Calculated properties

1. Pt2S2SeTe (P3m1), sheet, 2 layers: PBE+D3(BJ) mean nearest-neighbour distance 2.496 Å, vertical distance between the top and bottom atoms 17.25 Å, mean interlayer spacing ⟨d⟩ 9.636 Å
2. Al2Ga2InP5 (R3m), (11-20) surface plane, 7.8 Å film: PBEsol mean nearest-neighbour distance 2.353 Å, geometric slab thickness excluding atomic radii 6.825 Å, minimum atomic pair distance r_min 2.314 Å
3. rock-salt NbC (Fm-3m), (001) surface, 11.2 Å film: PBE mean nearest-neighbour distance 2.185 Å, geometric slab thickness excluding atomic radii 9.083 Å, minimum atomic pair distance r_min 2.102 Å
4. In2Ba3O6 (I4/mmm), (1 0 1) surface plane, 12.4 Å film: PBEsol mean nearest-neighbour distance 2.239 Å, geometric slab thickness excluding atomic radii 11.72 Å, minimum atomic pair distance r_min 2.032 Å
5. Al3YN4 (Cm), (0 1 0) surface plane, 8.2 Å film: PBE mean nearest-neighbour distance 1.903 Å, geometric slab thickness excluding atomic radii 7.299 Å, minimum atomic pair distance r_min 1.806 Å
6. WTaN2 (P3m1), (11-20) surface plane, 4.5 Å film: PBEsol mean nearest-neighbour distance 1.994 Å, geometric slab thickness excluding atomic radii 3.290 Å, minimum atomic pair distance r_min 1.937 Å
7. TaNbC2 (R-3m), (10-10) surface, 5.5 Å film: PBE mean nearest-neighbour distance 2.051 Å, geometric slab thickness excluding atomic radii 4.325 Å, minimum atomic pair distance r_min 2.016 Å
8. InSc2N3 (I4/mmm), (1 1 0) surface plane, 4.6 Å film: PBE mean nearest-neighbour distance 2.176 Å, geometric slab thickness excluding atomic radii 2.407 Å, minimum atomic pair distance r_min 2.120 Å
9. InCl, (001) film, about 9 Å thick, with Li for the outermost In: PBEsol mean nearest-neighbour distance 2.413 Å, vertical distance between the top and bottom atoms 6.423 Å, dNN between a substituted site and the rest of the film 2.248 Å
10. Pb3SeTe2 (I4/mmm), (1 1 0) surface plane, 9.5 Å film: PBEsol mean nearest-neighbour distance 3.042 Å, geometric slab thickness excluding atomic radii 6.348 Å, minimum atomic pair distance r_min 2.903 Å
11. wurtzite magnesium selenide, (11-20) surface plane, 4.2 Å film: r²SCAN mean nearest-neighbour distance 2.498 Å, geometric slab thickness excluding atomic radii 2.406 Å, minimum atomic pair distance r_min 2.498 Å
12. GaInPSb (R3m), (11-20) surface plane, 8.6 Å film: PBE mean nearest-neighbour distance 2.532 Å, geometric slab thickness excluding atomic radii 7.733 Å, minimum atomic pair distance r_min 2.399 Å
13. BiNbCl (P3m1), 2D slab, 2 layers: rev-vdW-DF2 mean nearest-neighbour distance 2.708 Å, vertical distance between the top and bottom atoms 11.81 Å, mean interlayer spacing ⟨d⟩ 7.692 Å
14. Cu2NiCo (I-4m2), (1 0 0) surface plane, 7.1 Å film: PBEsol mean nearest-neighbour distance 2.411 Å, geometric slab thickness excluding atomic radii 5.363 Å, minimum atomic pair distance r_min 2.385 Å
15. InGaNAs (P3m1), (11-20) surface, 5.6 Å film: PBE mean nearest-neighbour distance 2.172 Å, geometric slab thickness excluding atomic radii 4.787 Å, minimum atomic pair distance r_min 1.913 Å
16. orthorhombic dimolybdenum carbide, (0 1 0) surface plane, 6.1 Å film: PBE mean nearest-neighbour distance 2.073 Å, geometric slab thickness excluding atomic radii 4.636 Å, minimum atomic pair distance r_min 2.035 Å
17. Ge2N2O (Cmc21), (0 1 0) surface plane, 5.8 Å film: PBEsol mean nearest-neighbour distance 1.758 Å, geometric slab thickness excluding atomic radii 4.331 Å, minimum atomic pair distance r_min 1.724 Å
18. cobalt disilicide (CoSi2), (111)-cut slab, about 12 Å thick, with W for the outermost Si: PBE mean nearest-neighbour distance 2.318 Å, vertical distance between the top and bottom atoms 11.02 Å, dNN between a substituted site and the rest of the film 2.337 Å
19. Mn2AlSb (P21), (100) surface, 4.9 Å film: PBE mean nearest-neighbour distance 2.605 Å, geometric slab thickness excluding atomic radii 3.907 Å, minimum atomic pair distance r_min 2.570 Å
20. VTiSi4 (Amm2), (0 1 0) surface plane, 5.2 Å film: PBEsol mean nearest-neighbour distance 2.465 Å, geometric slab thickness excluding atomic radii 3.804 Å, minimum atomic pair distance r_min 2.390 Å
21. palladium monosilicide (PdSi) (P213), (0 0 1) surface plane, 9.7 Å film: PBEsol mean nearest-neighbour distance 2.469 Å, geometric slab thickness excluding atomic radii 8.021 Å, minimum atomic pair distance r_min 2.391 Å
22. Mo3Nb2 (I4/mmm), (1 1 0) surface plane, 4.5 Å film: r²SCAN mean nearest-neighbour distance 2.574 Å, geometric slab thickness excluding atomic radii 2.215 Å, minimum atomic pair distance r_min 2.530 Å
23. Ti2Ni (Fm-3m), (1 1 1) surface plane, 16.9 Å film: PBE mean nearest-neighbour distance 2.521 Å, geometric slab thickness excluding atomic radii 15.12 Å, minimum atomic pair distance r_min 2.510 Å
24. B27 titanium monosilicide, (1 0 0) surface plane, 9.8 Å film: PBE mean nearest-neighbour distance 2.465 Å, geometric slab thickness excluding atomic radii 8.174 Å, minimum atomic pair distance r_min 2.388 Å